Cu₂HgRuSe₄ (space group No. 11) by r2SCAN+rVV10 -> formation energy -0.2 eV per atom
LaMn₃AlN₄ (space group No. 2) by r2SCAN -> net magnetic moment 0.0 μB per atom
V₃Cr₅Ag₂ (space group No. 129) by r2SCAN (remark: the magnetic order is undecided) -> net magnetic moment 0.1 μB per atom
TaPtAs (space group No. 62), (201) facet by PBEsol -> surface energy 1.1 J/m²
TaPtCu (space group No. 40) by r2SCAN -> formation energy -0.4 eV per atom
Sn₂Ge₂Te₃ (space group No. 166) by r2SCAN -> formation energy -0.1 eV per atom
MnPdSb₆ (space group No. 12) by r2SCAN+rVV10 -> shear modulus 35 GPa, Young's modulus 87 GPa
Ac₂NI₃ (space group No. 12) by G0W0 with the Bethe-Salpeter equation (from r2SCAN) (remark: estimated for the indirect exciton, with the direct one at 2.10 eV) -> computed optical gap by G0W0 and the Bethe-Salpeter equation 1.75 eV
VBSeS₃ (space group No. 12) by r2SCAN+rVV10 -> formation energy -0.7 eV per atom
Pt₂O₂(SeO₃) (space group No. 11) by r2SCAN+rVV10 -> formation energy -0.6 eV per atom
Mn5Fe5Si6 (space group Amm2) by r2SCAN (remark: the crystal is unstable) -> energy given off on taking up solid S 1.77 eV per S atom
TiVGa (space group No. 194), (112̄0) facet by PBEsol -> surface energy 2.2 J/m²
LiCa₁₂Ni₅Al₂O₂₄ (space group No. 155) by r2SCAN -> computed band gap 0.0 eV
La₂TbTiO₆ (space group No. 36) by r2SCAN+U -> density 6.29 g/cm³, energy above competing phases 91 meV/atom
MnVWTe₆ (space group No. 156) by r2SCAN -> formation energy -0.3 eV per atom
Cu₁₂Si₁₂O₃₇ (space group No. 1) by r2SCAN+U -> formation energy -2.1 eV per atom
LaCoInO₅ (space group No. 47) by r2SCAN+U -> density 5.71 g/cm³, energy above competing phases 284 meV/atom, states at Fermi level 0.13 per eV per atom
Ru₃O₅(OH) (space group No. 31) by r2SCAN -> net magnetic moment 0.0 μB per atom
MnGeTeO₆ (space group No. 150) by r2SCAN+U+rVV10 -> formation energy -1.7 eV per atom
rhombohedral cesium germanium bromide by r2SCAN+rVV10 -> net magnetic moment 0.0 μB per atom
Mo₂Fe₂IrPt₂ (space group No. 139) by r2SCAN (remark: the magnetic order is undecided) -> net magnetic moment 1.0 μB per atom
MnTi₂GeO₆ (space group No. 162) by r2SCAN+U -> volume 12 Å³ per atom
FeCoPd₂Pt₂ (space group No. 38) by r2SCAN -> formation energy -0.2 eV per atom
PdGa2O3 (space group Pm) by r2SCAN -> density 7.10 g/cm³, energy above competing phases 69 meV/atom, cohesive energy 4.72 eV/atom, states at Fermi level 0.21 per eV per atom